DFT (r2SCAN) run on amorphous GaZnO_x (Ga/Zn = 1/1), Ga atom (bonded to 4 O; 3.79 Å from the defect) at an O vacancy holding two H (charge 0; as two H on metals; the missing O was bonded to 2 Ga and 1 Zn; nearest metals Ga at 1.8 Å, Ga at 2.1 Å, Zn at 2.1 Å, Ga at 3.5 Å and Zn at 3.7 Å) (remark: not checked against measurements; a learned potential made the glass; with the core hole its sign may differ) finished: initial-state Ga 1s core-level binding energy shift relative to the Ga average in the defect-free film = 0.16 eV, initial-state ΔBE(Ga 1s) vs. the same atom without the defect = 0.12 eV
DFT (r2SCAN) run on amorphous InGaO_x (In/Ga = 1/1), Ga atom (bonded to 5 O; 3.89 Å from the defect) at an O vacancy holding one H (charge +1; as H on metal; the missing O was bonded to 2 In and 2 Ga; nearest metals Ga at 1.6 Å, In at 2.2 Å, In at 2.3 Å, Ga at 2.6 Å and Ga at 3.6 Å) (remark: not checked against measurements; a learned potential made the glass; without the cell's charged background, about 0.2 eV higher per unit of positive charge; with the core hole its sign may differ) finished: initial-state Ga 1s core-level binding energy shift relative to the Ga average in the defect-free film = 0.30 eV, initial-state ΔBE(Ga 1s) vs. the same atom without the defect = 0.04 eV